Computed values

When hexagonal Tl3ClBr2 (space group #187) (+2.4% biaxial strain in the (0001) plane) is calculated with PBE (remark: without LO-TO splitting), the top optical phonon is 125 cm-1.
We ran PBE on monoclinic ordered In0.25Ga0.75N (space group #6) (+2% uniaxial strain along [010], other dimensions held) (remark: without LO-TO splitting) and found that its top optical phonon is 644 cm-1.